compound	system	theory	remark	result
free-standing Hf₀.₅Zr₀.₅O₂ slab (parent phase: polar orthorhombic Pca21, orientation: (110), cation layers: 5)	[001] polar axis, Hf and Zr on alternating atomic planes, pristine surfaces	r2SCAN+rVV10	not checked against measurements	interplanar spacing of cation planes 1 and 2, indexed from the surface with the higher vacuum energy level 1.892 angstrom; interplanar spacing of cation planes 2 and 3, indexed from the surface with the higher vacuum energy level 1.588 angstrom; interplanar spacing of cation planes 3 and 4, indexed from the surface with the higher vacuum energy level 2.181 angstrom; interplanar spacing of cation planes 4 and 5, indexed from the surface with the higher vacuum energy level 1.323 angstrom
m-ZrO₂ (001) slab in vacuum (P21/c, 6 cation layers)	each surface carrying 2 added HCl per 27 Å²	r2SCAN+rVV10	not checked against measurements	out-of-plane distance between metal-ion layers 1 and 2, numbered from each free surface and averaged over the two 2.648 angstrom; out-of-plane distance between metal-ion layers 2 and 3, numbered from each free surface and averaged over the two 2.641 angstrom; out-of-plane distance between metal-ion layers 3 and 4, numbered from each free surface and averaged over the two 2.638 angstrom
a free-standing (111) film of 5 cation layers cut from monoclinic (P21/c) HfO2	with 5 H2O taken up on each face per 49 Å² cell	r2SCAN+rVV10	not checked against measurements	out-of-plane distance between metal-ion layers 1 and 2, numbered from each free surface and averaged over the two 2.813 angstrom; out-of-plane distance between metal-ion layers 2 and 3, numbered from each free surface and averaged over the two 2.814 angstrom